When CoMg3LiO5 in No. 160 is calculated with r2SCAN+rVV10, the enthalpy of formation is -2.4 eV/atom.
When chalcopyrite cadmium germanium diphosphide in No. 122 is calculated with DFT-HSE06, the enthalpy of formation is -0.2 eV/atom. Experiment gives it a formation enthalpy of -97.2 kJ/mol, or -0.252 eV/atom.
When P2O5 in Fdd2 is calculated with DFT-HSE06, the enthalpy of formation is -2.0 eV/atom. Experimentally, it has a formation enthalpy of -3096 kJ/mol for P4O10 (orthorhombic, 298 K).
We ran DFT-HSE06 on CuHg2AlTe4 in I-42m and found that its enthalpy of formation is -0.4 eV/atom.
When Os3Nb in No. 194 is calculated with DFT-r2SCAN, the enthalpy of formation is -0.1 eV/atom.
We ran DFT-r2SCAN on RbB3O5 in P41 and found that its enthalpy of formation is -2.5 eV/atom.
We ran DFT-r2SCAN on RhCa2H6 in No. 123 and found that its enthalpy of formation is -0.6 eV/atom.
We ran DFT-r2SCAN on BeCs4As2 in No. 166 and found that its enthalpy of formation is -0.6 eV/atom.